compound, symmetry, system, method, remark, result
LaY5Sb6(010), C2/m, 19.6 Å thick film, LDA, -, density of states within about 0.2 eV of the Fermi level 0.250 states/eV per atom
V9Ir(010), C2/m, 6.3 Å thick film, r²SCAN, -, density of states within about 0.2 eV of the Fermi level 1.303 states/eV per atom
ordered Hf0.5Zr1.5N(010), Amm2, 11.4 Å thick film, LDA, -, density of states within about 0.2 eV of the Fermi level 0.724 states/eV per atom
TiW3, R-3m, -, GGA-PBEsol, -, density of states within about 0.2 eV of the Fermi level 0.871 states/eV per atom; mean Fermi velocity 4.806 10⁵ m/s
Ti3GaAl2(100), C2/m, 16.9 Å thick film, GGA-PBEsol, -, density of states within about 0.2 eV of the Fermi level 1.022 states/eV per atom
CaMgAl, P-62m, "(10-10) surface, 13.5 Å film", SG4, doubtful, density of states within about 0.2 eV of the Fermi level 0.627 states/eV per atom
CeNiSb2(100), P4/nmm, 13.0 Å thick film, GGA-PBEsol, -, density of states within about 0.2 eV of the Fermi level 1.741 states/eV per atom
Zr5Rh4Cu, P4/mmm, -, r²SCAN, -, density of states within about 0.2 eV of the Fermi level 0.837 states/eV per atom
Ba3Sr2In4, P-3m1, -, r2SCAN+D3(BJ)-ATM, -, density of states within about 0.2 eV of the Fermi level 0.694 states/eV per atom
Mg2ScPd2(0001), P-3m1, 11.0 Å thick film, r²SCAN, doubtful, density of states within about 0.2 eV of the Fermi level 0.559 states/eV per atom
FeCoSi, -, "(010) film, about 7 Å thick, with Hf for the outermost Co", GGA-PBEsol, -, density of states within about 0.2 eV of the Fermi level 0.844 states/eV per atom; spin polarisation near the Fermi level -26.09 %; largest spin moment on one atom 1.855 μB
V3Cu, Cmmm, "(010) surface, 5.8 Å film", HSE06, -, density of states within about 0.2 eV of the Fermi level 0.636 states/eV per atom
Sc3BC3, -, "(110) film, about 12 Å thick (on the ordered crystal's own axes), with Zr for the outermost Sc", HSE06, -, density of states within about 0.2 eV of the Fermi level 0.212 states/eV per atom
IST(100), Immm, 6.5 Å thick film, r2SCAN+SOC, -, density of states within about 0.2 eV of the Fermi level 0.507 states/eV per atom
LaNi4Si2(101), I4/mcm, 12.8 Å thick film, r2SCAN+rVV10, -, density of states within about 0.2 eV of the Fermi level 0.625 states/eV per atom
CuInGa3, P21/m, "(100) surface, 11.9 Å film", r²SCAN, -, density of states within about 0.2 eV of the Fermi level 0.321 states/eV per atom
V2MoS6, C2/m, "sheet, 2 layers", r2SCAN+D3(BJ), doubtful, density of states within about 0.2 eV of the Fermi level 0.351 states/eV per atom
MnIr4, I4/m, -, rev-vdW-DF2, not the ground state, density of states within about 0.2 eV of the Fermi level 1.028 states/eV per atom; spin polarisation near the Fermi level 22.66 %; largest spin moment on one atom 2.697 μB
LaNi2BiAs(100), P4/nmm, 8.8 Å thick film, GGA-PBEsol, "doubtful: the cells may differ in a second way, such as a distortion that only some of them made, so their differences needn't come from the stated change", density of states within about 0.2 eV of the Fermi level 0.681 states/eV per atom
PdAu3Cu2In3(10-10), P-62m, 13.2 Å thick film, GGA-PBEsol, doubtful, density of states within about 0.2 eV of the Fermi level 0.342 states/eV per atom
CoPtSe4, P2/m, "2D form, layer number N = 1", r²SCAN, -, density of states within about 0.2 eV of the Fermi level 0.628 states/eV per atom
Sc5RuPd4, P4/mmm, -, HSE06, -, density of states within about 0.2 eV of the Fermi level 0.419 states/eV per atom
Pt5Ni7(001), C2/m, 11.0 Å thick film, HISS, "doubtful: the cells may be in different spin or electronic states, so their differences needn't come from the stated change", density of states within about 0.2 eV of the Fermi level 0.281 states/eV per atom; spin polarisation near the Fermi level -21.70 %; largest spin moment on one atom 1.299 μB
WP2, C2/m, "(010) surface, 4.7 Å film", SOGGA, -, density of states within about 0.2 eV of the Fermi level 0.583 states/eV per atom
Ba8Mg(101), I4/mmm, 9.0 Å thick film, GGA-PBEsol, -, density of states within about 0.2 eV of the Fermi level 1.726 states/eV per atom
CaRhN(110), P4/mmm, 7.5 Å thick film, BLYP, -, density of states within about 0.2 eV of the Fermi level 0.426 states/eV per atom
SrAu2In(10-10), P63/mmc, 12.4 Å thick film, r2SCAN+SOC, -, density of states within about 0.2 eV of the Fermi level 0.459 states/eV per atom
BaNi3P2, C2/m, "(100) surface, 13.2 Å film", HSE06, -, density of states within about 0.2 eV of the Fermi level 0.475 states/eV per atom
titanium monotelluride(110), Pnma, 9.7 Å thick film, r2SCAN+rVV10, -, density of states within about 0.2 eV of the Fermi level 0.842 states/eV per atom
Mg2ScPd, F-43m, -, GGA-PBEsol, -, density of states within about 0.2 eV of the Fermi level 0.856 states/eV per atom; mean Fermi velocity 3.543 10⁵ m/s; shear modulus (Hill average) 26.61 GPa; Young's modulus (Hill average) 71.41 GPa; elastic constant C11 92.78 GPa; elastic constant C12 66.63 GPa
ordered Mg0.8Zn0.2Y, P4/mmm, -, HSE12, -, density of states within about 0.2 eV of the Fermi level 0.718 states/eV per atom
AuAsTe, Pnma, "(110) surface, 8.5 Å film", mBEEF, -, density of states within about 0.2 eV of the Fermi level 0.417 states/eV per atom